Calculated properties

* ordered InSe0.5S0.5 (space group P-3m1), neutral vacancy on the In sublattice (next to 1 In and 3 Se), 32-atom simulation cell: HSE06 hybrid DFT calculated max. energy gap near EF 0.404 eV, calculated electronic gap between occupied and empty levels 0.000 eV, cell spin magnetic moment 1 Bohr magnetons, largest local magnetic moment (spin contribution) 0.207 Bohr magnetons
* Co4Ni (space group Immm), (001) surface, film thickness 6.1 Å: DFT (PBEsol) magnetic moment per atom 1.52 μB/atom
* LiSrBi (space group Pnma), (100) surface, 16.2 Å film: HSEsol CBM depth below vacuum 3.10 eV
* Fe4PtNi (space group Pmmm), (110) surface, 4.2 Å film: HSE12s (remark: doubtful: it includes the strain energy of another functional's geometry) E_surf 1.47 J/m2
* CsRb2ScF6 (space group Fm-3m): DFT-LDA formation enthalpy -3.41 eV per atom
* TiNbSi4 (space group C2/m), (001) surface, film thickness 7.2 Å: r2SCAN meta-GGA mean distance to the closest neighbouring atom 2.457 Å, distance between the top and bottom atomic planes of the slab 5.599 Å, shortest interatomic contact 2.318 Å
* YScTi2V2Ir4 (space group C222): DFT-LDA formation enthalpy -0.61 eV per atom
* Sn2PtS2Se4 (space group P3m1), neutral S on the Se site (site 3 of 4), 63-atom simulation cell, with respect to the elemental phases: HSE06 hybrid DFT (remark: doubtful: it includes the strain energy of another functional's geometry) formation energy 0.11 eV
* AlB2 (space group P6/mmm), Cu substituting for Al, 1 in 18: MS0 (remark: doubtful: it includes the strain energy of another functional's geometry) ΔE_sub 0.69 eV
* MnFe2Rh9 (space group P4/mmm), neutral vacancy on the Rh sublattice (site 1 of 4), 48-atom simulation cell: r2SCAN meta-GGA (remark: not the ground state) DOS within ~0.4 eV of EF 1.117 states/eV per atom, near-EF spin polarization 11.92 %, largest local magnetic moment (spin contribution) 3.947 Bohr magnetons
* Pt2Au2Cu3 (space group P-1): DFT (PBEsol) DOS within ~0.4 eV of EF 0.445 states/eV per atom
* ScIr2Ga4 (space group R-3m), (0001) surface, film thickness 6.9 Å: TASK (remark: doubtful) E_vac − EF 4.21 eV
* GeFCl (space group P1), neutral vacancy on the Cl sublattice (2-fold site), 36-atom simulation cell, with respect to the elemental phases: HSE06 hybrid DFT (remark: doubtful: it includes the strain energy of another functional's geometry) formation energy 2.77 eV
* θ-CuGa2 (space group P4/mmm), Zn dopant on a Cu site, 1 in every 8 substituted: WC DOS within ~0.4 eV of EF 0.266 states/eV per atom
* LaCoC (space group P4_2/mmc), neutral C on the Co site, 24-atom simulation cell: DFT (PBEsol) DOS within ~0.4 eV of EF 0.602 states/eV per atom, near-EF spin polarization -11.11 %, cell spin magnetic moment 0.477 Bohr magnetons, largest local magnetic moment (spin contribution) 0.640 Bohr magnetons
* TaNbMoAl9 (space group Cm), neutral vacancy on the Al sublattice (next to 8 Al, 2 Nb and 2 Ta), 36-atom simulation cell: DFT (PBEsol) DOS within ~0.4 eV of EF 0.273 states/eV per atom, cell spin magnetic moment 0.000 Bohr magnetons, largest local magnetic moment (spin contribution) 0.000 Bohr magnetons
* BaSr2Si3O9 (space group R3m): rigid-ion Morse (force field) volume per atom 11.7 Å³/atom
* Mg5PdAg4, slab model of the (101) surface, parent-cubic {510} orientation, thickness of about 13 Å, with replacement of the outermost silver by gold: r2SCAN meta-GGA DOS within ~0.2 eV of EF 0.299 states/eV per atom
* ordered PbS0.25Se0.75 (space group P4/mmm), neutral interstitial Se, 32-atom simulation cell, with respect to the elemental phases: MACE-MPA-0 (machine-learned potential) formation energy 1.32 eV
* VBr2 (space group P-3m1), neutral He interstitial, 27-atom simulation cell: r²SCAN+D3(BJ) (remark: not the ground state) largest displacement of a host atom 0.034 Å
* CoNi4Cu5 (space group C2/m), (110) surface, film thickness 10.1 Å: DFT (PBEsol) mean distance to the closest neighbouring atom 2.401 Å, distance between the top and bottom atomic planes of the slab 9.286 Å, shortest interatomic contact 2.292 Å
* WMoRu5Co (space group Amm2), neutral vacancy on the Ru sublattice (site 1 of 3), 32-atom simulation cell, with respect to the elemental phases: BEEF-vdW (remark: doubtful: it includes the strain energy of another functional's geometry) formation energy 2.59 eV
* Sr2IrO3 (space group Immm): BEEF-vdW (remark: doubtful: it includes the strain energy of another functional's geometry) formation enthalpy -2.04 eV per atom
* PtPd2Te6 (space group R-3), (10-11) surface, film thickness 11.3 Å: r²SCAN+SOC E_vac − EF 4.90 eV